{"compound": "non-crystalline SiO₂ on top of a single MoS₂ monolayer", "system": "Mo atom (bonded to 5 S at 2.35 to 2.39 Å; 4.1 Å from the defect's centre; 3.0 Å into the monolayer MoS2 from the other interface) at an S vacancy with added 2 F (charge -1; spin moment 1 μB; 0.7 Å into the monolayer MoS2 from the interface) in a stack", "method": "PBEsol ΔSCF on HSE06+D3(BJ) geometries", "remark": "atoms' shifts narrowly missed their lab check; one small model of the interface; includes a wider rearrangement of the stack; atoms move off their sites", "initial-state part of the defect-induced Mo 3d BE shift (same atom, with vs. without the defect) [eV]": -0.73, "final-state contribution to the Mo 3d core-level shift relative to the same atom without the defect [eV]": 0.02}